First-principles data

* orthorhombic BaEuCu2Ga4 (Amm2): r²SCAN density of electronic states g(E) within roughly 0.4 eV on either side of the Fermi level 0.929 states/eV per atom, spin polarization near E_F 56.21 %, G_VRH 25.80 GPa, polycrystalline Young's modulus (Hill) 66.91 GPa, maximum zone-centre vibrational frequency of the computational cell 222.6 cm-1, max. atomic spin moment m_s 6.928 μ_B
* tetragonal CaCuAl(100) slab (I4/mmm), 4.3 Å thick film: MS0 (remark: doubtful: it includes the strain energy of another functional's geometry) surface formation energy 0.98 J m⁻²
* tetragonal Hf4ZrC2N3(110) slab (I4mm), 9.1 Å thick film: r²SCAN E_vac − E_F 2.50 eV
* D019 WIr3, Co-on-W substitution (Co_W), site fraction 1/6: MACE-MPA-0 (machine-learned potential) substitution energy 1.52 eV
* Ba3Sr3Ca8 (P-1), neutral Ba vacancy (next to 2 Ba, 6 Ca and 4 Sr), 28-atom cell, from the pure elements: r²SCAN energy of formation 1.03 eV
* hexagonal Ca6NiAs2(10-10) slab (P-62m), 20.4 Å thick film: r2SCAN+rVV10 (remark: doubtful: it includes the strain energy of another functional's geometry) surface formation energy 0.59 J m⁻²
* monoclinic In2GaP2Sb (Cm): r²SCAN ΔH_f -0.31 eV atom⁻¹
* monoclinic CaMoO4 (C2/m): HSE cell parameter a 11.00 Å, lattice parameter b 10.11 Å, c-axis lattice parameter 7.473 Å, ∠(a, c) of the conventional cell 103.0 °
* monoclinic CaNb2O6(010) slab (C2/m), 3.8 Å thick film: GGA-PBEsol surface formation energy 0.74 J m⁻²
* orthorhombic WMoGe4(010) slab (Cmmm), 8.2 Å thick film: r2SCAN+SOC surface formation energy 1.55 J m⁻²
* tetragonal BaMgAsF(100) slab (P4/nmm), 6.5 Å thick film: N12-SX electron affinity 2.19 eV
* trigonal Rb2LiAlF6(11-20) slab (P-3m1), 8.8 Å thick film: r²SCAN electron affinity 1.15 eV